revPBE gives C15 CaPd2 a D(E) averaged from about 0.2 eV below to about 0.2 eV above E_F of 0.560 states/eV per atom. revPBE gives B2NP in P3m1 an atomic volume of 9.0 A^3/atom. HSEsol gives ordered Al0.75Ga0.25Sb in P-43m (remark: doubtful: it includes the strain energy of another functional's geometry) a mixing energy relative to GaSb and AlSb in the F-43m structure of 2.182 meV/atom. r²SCAN gives TaMo2CN2 in P-6m2 an atomic volume of 10.4 A^3/atom.